DFT results

At the HSE06 level, rhodium substituting for tin (Rh_Sn) in alpha-SnS (1/16 substitution) shows a ΔE_sub of 0.86 eV.

At the PBEsol level, phosphorus substituting for arsenic (P_As) in Sc2CoAs [Amm2] (1/6 substitution) shows a ΔE_sub of -0.54 eV.

At the PBEsol level, Cl substituting for S in Mg2Cd2STe3 [Pm] (1 in 4) shows a ΔE_sub of 0.79 eV.

According to r2SCAN+SOC, gallium substituting for silicon (Ga_Si) in tetragonal YSi2 (1/36 substitution) has a ΔE_sub of -0.42 eV.

At the PBEsol level, W substituting for Ta in HfTa2Nb2C5 [R-3m] (1 in 8) shows a ΔE_sub of 1.66 eV.

At the PET-OMat-S (machine-learned potential) level, bismuth substituting for titanium (Bi_Ti) in A15 Ti3Ir [Pm-3n] (1/24 substitution) shows a ΔE_sub of 1.37 eV.

According to LDA, sulfur substituting for phosphorus (S_P) in ordered MgSnP0.5As1.5 [C2] (1/4 substitution) (remark: doubtful: it includes the strain energy of another functional's geometry) has a ΔE_sub of -0.42 eV.

According to optPBE-vdW, rhenium substituting for cadmium (Re_Cd) in CdAs2 [I4122] (1/8 substitution) (remark: doubtful: it includes the strain energy of another functional's geometry) has a ΔE_sub of 3.37 eV.

According to HSE06, Sr substituting for Cd in zinc-blende CdS [F-43m] (1 in 16) (remark: doubtful: it includes the strain energy of another functional's geometry) has a ΔE_sub of -2.26 eV.

According to r2SCAN+SOC, antimony substituting for germanium (Sb_Ge) (4-fold site) in Ba2AuIn4Ge3 [C222] (1/9 substitution) (remark: doubtful: it includes the strain energy of another functional's geometry) has a ΔE_sub of -0.14 eV.

According to TM, germanium at a substitutional site (Ge_Bi) in alpha-Bi (1/32 substitution) (remark: doubtful: it includes the strain energy of another functional's geometry) has a ΔE_sub of 0.69 eV.

At the HSE06 level, Bi substituting for Cr in MgCrO3 [R-3] (1 in 8) (remark: doubtful: the cells may be in different spin or electronic states, so their differences needn't come from the stated change) shows a ΔE_sub of 0.04 eV.